Computed values

According to DFT (r2SCAN), ZnO (-0.8% biaxial strain in the (11-20) plane) has a strain perpendicular to the (11-20) plane of 1.009 %.